DFT results

Compound  Space group  System  Theory  Result
Sr-Ni-Cu-Ga compound SrNiCuGa  No. 160  -  HSE12  density of states within about 0.4 eV of the Fermi level 0.375 states/eV per atom
manganese rhodium boride (Mn2Rh6B)  No. 225  (111) slab, 4.5 Å thick layer  PET-OMat-S (machine-learned potential)  surface energy 1.80 J/m2